First-principles data

When CsAgTe (space group #194) is calculated with PBEsol, the θD from the mean sound velocity is 162.9 K.